LAK on r2SCAN geometries gives an O atom (bonded to 1 In and 2 Ga; 3.10 Å from the defect) at an O vacancy with one H 2.1 Å away (charge -1; as H on metal; the missing O was bonded to 1 In and 2 Ga; the metals nearest to the vacant site are Ga at 1.6 Å, Ga at 1.6 Å, In at 2.3 Å, Ga at 3.5 Å and Ga at 3.8 Å) in a-In–Ga–Zn–O with cation ratio In:Ga:Zn = 2:3:1 (remark: such values missed their lab check; a learned potential made the glass; metals trap two of the electrons, and in HSE06 such forms are almost never as stable as charge +1) a quadrupole coupling C_Q of ¹⁷O of 5.40 MHz.